With transition-state theory with Eckart tunneling on PW6B95-D3(BJ)//ωB97X-D3(BJ), we obtain for the gas-phase oxidative addition Ir(EtCp)(CO) + CH4 → IrH(EtCp)(CH3)(CO) (remark: the same calculation in ωB97M-V missed its lab check on rates; needs a change of spin, so may be far slower; may be far slower at low pressure; a path in another spin may be far faster; strong spin-orbit coupling is left out) a log10 of the rate constant in cm³ molecule⁻¹ s⁻¹ (100 °C, triplet path, high-pressure limit) of -33.2, a log10 of the rate constant in cm³ molecule⁻¹ s⁻¹ (200 °C, triplet path, high-pressure limit) of -28.9, a log10 of the rate constant in cm³ molecule⁻¹ s⁻¹ (300 °C, triplet path, high-pressure limit) of -25.9 and a log10 of the rate constant in cm³ molecule⁻¹ s⁻¹ (400 °C, triplet path, high-pressure limit) of -23.8.